Simulation summary

Q: What does DFT-PBEsol give for the band of the antisymmetric Si-N stretch of NH bonded to two Si (mixed with the bend of NH bonded to two Si; one mode per cell) at the reacting site after the step N-H* + MoCl5 → N-MoCl4* + HCl on β-Si3N4(0001) with 6.0 NH2 and 6.0 NH per nm² (1.5 nm² cell) (remark: such values missed their lab check in r2SCAN+rVV10; the product may have lower forms; less sure, as it couples to atoms that were held)?
A: The harmonic wavenumber is 912 cm-1.

Task: estimate the r²SCAN+rVV10 result for a loss peak (mostly the O-H stretch of OH bonded to Si) in the infrared difference spectrum (after less before, reacting groups only, field normal to the surface, 20 cm-1 line width) of the step O-H* + SiMe3(NMe2) → O-SiMe3* + HNMe2 on dried amorphous SiO2 surface exposing strained silicon atoms and bearing 1.4 free OH groups per square nanometer (supercell cross-section 1.5 nm²) (remark: such values missed their lab check in r2SCAN+rVV10; one small patch, and a learned potential made the glass; the product may have lower forms).
Answer: harmonic wavenumber 3845 cm-1

Task: estimate the ωB97X-D3(BJ) result for gaseous IrClBr (name: bromochloroiridium).
Answer: harmonic wavenumber (mode 1 of 4 in ascending order) 60 cm-1, harmonic wavenumber (mode 2 of 4 in ascending order) 61 cm-1, harmonic wavenumber (mode 3 of 4 in ascending order) 286 cm-1 and harmonic wavenumber (mode 4 of 4 in ascending order) 415 cm-1

Q: What does HSE06 at r²SCAN's lattice give for a Be substitutional in diamond cubic silicon (charge -1, C3v but nearly Td symmetry, local vibrational mode: the highest of 2, mainly a stretch of Si-Be, degenerate)?
A: The harmonic wavenumber (64-site cell) is 585 cm-1.

Q: What does rev-vdW-DF2 give for the band of the O-H stretch of hydrogen-bonded OH bonded to two Al (the 3rd highest in wavenumber of 3 such; one mode per cell) at the reacting site after the step O-H* + SiMe3Cl → O-SiMe3* + HCl on hydroxylated α-Al2O3(0001) surface with 15.3 bridging OH groups per nm² (supercell cross-section 1.4 nm²) (remark: such values missed their lab check in r2SCAN+rVV10; the product may have lower forms)?
A: The harmonic wavenumber is 3564 cm-1.

Q: What does r²SCAN+rVV10 give for the band of the N-N stretch of NH2 bonded to N and Ru (mixed with the skeletal bend at Ru bonded to N and 9 Ru; one mode per cell) at the reacting site after the step N2H4 → NHNH2* + H* (N2H4 dissociates at a bond to H) on bare Ru(0001) surface (supercell cross-section 1.0 nm²) (remark: such values missed their lab check in r2SCAN+rVV10; the product may have lower forms)?
A: The harmonic wavenumber is 916 cm-1 and the harmonic wavenumber with D in place of H is 903 cm-1.

Task: estimate the rev-vdW-DF2 result for the band of the bend of CH bonded to C and Si (the higher in wavenumber of 2 such; one mode per cell) at the reacting site after the step C2H2(g) → C2H2* (at the two atoms of one dimer (bare Si and bare Si)) on otherwise H-covered 3C-SiC(001)-2×1 (1.5 nm² cell) (remark: the product may have lower forms).
Answer: harmonic wavenumber 1222 cm-1

Task: estimate the ωB97X-D3(BJ) result for gaseous Ba(OH)⁻ (singlet, anion of: hydroxobarium).
Answer: harmonic wavenumber (mode 1 of 4 in ascending order) 307 cm-1, harmonic wavenumber (mode 2 of 4 in ascending order) 316 cm-1, harmonic wavenumber (mode 3 of 4 in ascending order) 447 cm-1 and harmonic wavenumber (mode 4 of 4 in ascending order) 3962 cm-1